Calculations on Na₂ZnSiS₂Se₂ in Fmm2 (+1.2% isotropic strain within the (010) plane) with SCAN+rVV10 yield a theoretical electronic band gap of 1.52 eV.